HSE06 predicts that Zn2GaTaN4 (I-4) has a calculated Eg^dir of 4.42 eV.